We ran DFT-LDA on PdNiGeSi [#25] and found that its density of electronic states g(E) within roughly 0.4 eV on either side of the Fermi level is 0.315 states/eV per atom. We ran DFT-LDA on Mn2CoNiSi2 [P-3m1] (2 + 2 superlattice) and found that its density of electronic states g(E) within roughly 0.4 eV on either side of the Fermi level is 0.812 states/eV per atom, its spin polarization near E_F is -19.74 % and its highest spin moment of any atom is 2.082 μ_B. We ran DFT (r2SCAN) on Ni2Cu2AlIn [#156] (1 + 1 superlattice) and found that its density of electronic states g(E) within roughly 0.4 eV on either side of the Fermi level is 0.576 states/eV per atom. We ran DFT (PBE) on CuPt [#129] (2 + 2 superlattice) (remark: doubtful) and found that its density of electronic states g(E) within roughly 0.4 eV on either side of the Fermi level is 0.711 states/eV per atom. We ran PBE+D3(BJ) on HfZrS2TeSe [#156] (4 + 4 superlattice) and found that its density of electronic states g(E) within roughly 0.4 eV on either side of the Fermi level is 0.177 states/eV per atom. We ran DFT-LDA on FeCo2 [P-6m2] and found that its density of electronic states g(E) within roughly 0.4 eV on either side of the Fermi level is 1.467 states/eV per atom, its spin polarization near E_F is -19.01 % and its highest spin moment of any atom is 2.033 μ_B. We ran DFT (PBEsol) on cubic Laves phase ZrIr2 and found that its density of electronic states g(E) within roughly 0.4 eV on either side of the Fermi level is 0.932 states/eV per atom. We ran r²SCAN+D3(BJ)-ATM on NbW [#129] (2 + 2 superlattice) and found that its density of electronic states g(E) within roughly 0.4 eV on either side of the Fermi level is 0.607 states/eV per atom. When TiSiGe2 [#115] (2 + 2 superlattice) is calculated with DFT (PBE), the density of electronic states g(E) within roughly 0.4 eV on either side of the Fermi level is 0.459 states/eV per atom. When MnCuCdIn [#99] is calculated with DFT (r2SCAN), the density of electronic states g(E) within roughly 0.4 eV on either side of the Fermi level is 0.396 states/eV per atom, the spin polarization near E_F is -41.25 % and the highest spin moment of any atom is 3.597 μ_B. When FePdPt2 [#123] is calculated with DFT (PBEsol), the density of electronic states g(E) within roughly 0.4 eV on either side of the Fermi level is 1.087 states/eV per atom, the spin polarization near E_F is -41.47 % and the highest spin moment of any atom is 3.160 μ_B. We ran revPBE on TiMo2RuN2 [#44] and found that its density of electronic states g(E) within roughly 0.4 eV on either side of the Fermi level is 0.578 states/eV per atom.